NbPtTe4 in P2/m, No. 10 by PBE+D3(BJ) → energy of formation -0.24 eV per atom
TiMoSe2Te2 in P-6m2, -1.6% biaxial strain in the (0001) plane by PBE+D3(BJ) → strain normal to the (0001) plane 1.016 %